| Crystal | Symmetry | Functional | Result |
|---|---|---|---|
| Fr2NaPuI6 | Fm-3m | HSE06 hybrid DFT | theoretical direct band gap 3.05 eV |
| C24H44N2O4 | P-1 | HSE06 hybrid DFT | theoretical direct band gap 4.79 eV; theoretical electronic band gap E_g with SOC included 4.77 eV |
| K2TiSi6O15 | P2_1 | r2SCAN meta-GGA | theoretical direct band gap 4.06 eV |
| CsHBrCl | Ima2 | r2SCAN+rVV10 | theoretical direct band gap 5.20 eV |
| SrCaSn | F-43m | HSE06 hybrid DFT | theoretical direct band gap 1.04 eV; theoretical electronic band gap E_g with SOC included 0.97 eV; theoretical SOC-corrected minimum direct gap 0.97 eV |
| CrRhCl6 | C2 | HSE06 hybrid DFT | theoretical direct band gap 3.36 eV |
| CaSiF6·2H2O | P21/c | HSE06 hybrid DFT | theoretical direct band gap 8.98 eV; theoretical electronic band gap E_g with SOC included 8.95 eV |
| RbMn4(PO4)3 | Pnnm | r2SCAN+U | theoretical direct band gap 3.81 eV |